Computed values

1. lithium beryllium tin germanide (Li4Be2SnGe) in P-4m2: hybrid DFT (HSE06) calculated band gap 0.35 eV
2. CrFe5Ni6 in C2/m, (100) surface, 6.1 Å film: PET-OMat-S (machine-learned potential) surface energy σ 2.16 J/m^2
3. In2GaTeSe2, neutral point defect V(Ga) (next to 1 In, 2 Se and 1 Te) in a sheet, relative to the pure elements, supercell of 36 atoms: r²SCAN+rVV10 (remark: doubtful: it includes the strain energy of another functional's geometry) defect formation enthalpy ΔHf 2.14 eV
4. K3NaO2 in P-3m1: B3PW91 mixing energy relative to Na2O and K2O in the P-3m1 structure 8.779 meV/atom
5. ScInAl, (11-20) film, about 14 Å thick, with Cd for the outermost Al: DFT (PBEsol) DOS within ~0.2 eV of EF 0.613 states/eV per atom
6. chalcopyrite zinc germanium arsenide in I-42d: DFT (r2SCAN) C44 57.80 GPa, Poisson's ratio (Voigt–Reuss–Hill average) 0.240, longitudinal sound velocity vl (polycrystalline) 4.955 km s⁻¹, polycrystalline transverse sound velocity 2.897 km s⁻¹, θD from elastic constants 339.0 K [measured: transverse speed of sound = 2.73 km/s, Debye temperature = 263 K (from elastic constants)]
7. Mg6ZnGa in Amm2, neutral Mg vacancy (site 2 of 4), 32-atom cell: DFT (PBEsol) DOS within ~0.4 eV of EF 0.362 states/eV per atom
8. Ti3NTe in Cmcm, Bi substituting for Ti (site 2 of 2), 1 in 18: hybrid DFT (HSE06) DOS within ~0.4 eV of EF 0.421 states/eV per atom
9. intermetallic Pd8Au in I4/mmm, neutral point defect V(Pd) (next to 2 Au and 10 Pd), 27-site supercell: r²SCAN+SOC DOS within ~0.4 eV of EF 1.548 states/eV per atom
10. Y2ZnGa3 in P3m1: DFT (PBEsol) (remark: without LO-TO splitting) ω_max(Γ) 229 cm^-1
11. orthorhombic lanthanum tantalate, point defect Sn(Ta), on 1 of 4 sublattice sites: DFT (PBEsol) total spin moment per cell 1 Bohr magnetons, highest spin moment of any atom 0.478 Bohr magnetons
12. intermetallic Pt2Pd3Cu in P4/mmm: HSE12s calculated band gap 0.00 eV
13. intermetallic Nb6Mo in C2/m, (100) face, slab thickness = 10.2 Å: DFT (PBEsol) work function 4.01 eV
14. hexagonal Ni3In, vanadium substitutional on In, doped with 16.7% vanadium: optB88-vdW DOS within ~0.4 eV of EF 1.159 states/eV per atom, total spin moment per cell 0.015 Bohr magnetons, highest spin moment of any atom 0.003 Bohr magnetons
15. Ta6GeSe11 in P31m, intermediate defect pair: SG4 DOS within ~0.4 eV of EF 0.687 states/eV per atom
16. GaAlNP in Pmc21: MACE-MPA-0 (machine-learned potential) (remark: without LO-TO splitting) ω_max(Γ) 566 cm^-1
17. intermetallic CaScAu4 in P4/mmm, point defect Pt(Au) (next to 5 Au, 4 Ca and 1 Sc), on 1 of 16 sublattice sites: DFT (r2SCAN) DOS within ~0.4 eV of EF 0.435 states/eV per atom
18. intermetallic MgY4AuZn2 in R-3m, neutral point defect V(Mg), 32-site supercell: DFT (r2SCAN) DOS within ~0.4 eV of EF 0.745 states/eV per atom
19. MgCdSeTe in Cc: DFT (PBEsol) incompressibility 43 GPa
20. Mg2FeTaO6 in R3, Cl substituting for O (site 1 of 2), 4.17% Cl: HISS (remark: not the ground state; doubtful) calculated largest eigenvalue gap in the neighborhood of the Fermi level 1.955 eV
21. calcium mercury oxide (CaHgO2) in P63/mmc: r²SCAN+D3(BJ)-ATM average electron effective mass 0.59 m_0
22. Cu5Si2S7 in P1, point defect Cd(Cu) (site 3 of 3), on 1 of 10 sublattice sites: DFT (PBEsol) energy of substitution -0.34 eV
23. chalcopyrite silver aluminium selenide in I-42d, point defect Na(Ag), on 1 of 10 sublattice sites: DFT (PBEsol) energy of substitution -1.55 eV
24. indium gallium aluminum antimonide (InGa2AlSb4) in P-4m2, neutral point defect Al(Sb) (next to 2 Ga and 2 In), relative to the pure elements, supercell of 32 atoms: PBEsol+D3(BJ) (remark: doubtful: it includes the strain energy of another functional's geometry) defect formation enthalpy ΔHf 1.67 eV
25. intermetallic BaCa3Pd in I4mm, (100) face, slab thickness = 5.7 Å: hybrid DFT (HSE06) (remark: doubtful: the gap is so narrow that the bands may be crossed or inverted) calculated band gap 0.07 eV
26. Ca2Ir2Al3 in C2/m, neutral Ca vacancy, 28-atom cell, from the pure elements: DFT (r2SCAN) defect formation enthalpy ΔHf 2.92 eV
27. intermetallic NiCuAl2 in Fm-3m: DFT (PBEsol) incompressibility 155 GPa
28. Ti2Se in C2/m, (110) surface, 9.8 Å film: hybrid DFT (HSE06) calculated band gap 0.00 eV
29. hafnium niobium tungsten carbide (Hf4Nb3WC6) in P1: PET-OMAD-S (machine-learned potential) enthalpy of formation -0.78 eV atom⁻¹
30. intermetallic Ca4MgGa3 in P4/mmm: HISS DOS within ~0.4 eV of EF 0.359 states/eV per atom
31. H2CoO2 in P-3m1, nanosheet, 2 layers thick: rev-vdW-DF2 cleavage energy 0.55 J/m^2
32. intermetallic MgWRh2 in P4/mmm: DFT (r2SCAN) V/N 14.7 A^3/atom